Simulation summary

| crystal | space group | case | method | remark | result | observed |
|---|---|---|---|---|---|---|
| Fe8Rh3Pd2Ni3 | Amm2 | - | MACE-MPA-0 (machine-learned potential) | - | bulk modulus B0 167 GPa | - |
| β-PbO | - | +3.6% (100) biaxial strain | DD-RSH-CAM | - | theoretical Eg 3.3 eV | unstrained PbO (β-PbO massicot, orthorhombic, Pbcm): band gap = 2.7 eV |
| Ti2IrCo | No. 166 | - | PBEsol+SOC | - | net magnetization 0.0 μB per atom | - |
| HfSe2 | No. 137 | - | DFT (r2SCAN) | - | V/N 24 A^3/atom | - |
| CdCoO2 | No. 129 | - | SOGGA | not the ground state | formation energy from the elements -0.7 eV atom⁻¹ | - |
| C8H10N2 | No. 14 | at p = 6 GPa | r2SCAN+D3(BJ) | - | cell parameter a 6.039 Å; b lattice parameter 6.175 Å; length of lattice vector c 8.101 Å; ρ 1.614 g/cm3; mean NN distance 1.100 Å; shortest C–neighbor distance in the first coordination shell 1.086 Å | - |
| Cd3ZnS3Te | No. 156 | at p = 1 GPa | SG4 | - | V/N 25 A^3/atom | - |
| CoCuAl5 | No. 160 | - | DFT (r2SCAN) | - | cell parameter a 2.796 Å; length of lattice vector c 43.74 Å; ρ 4.331 g/cm3; mean NN distance 2.546 Å | - |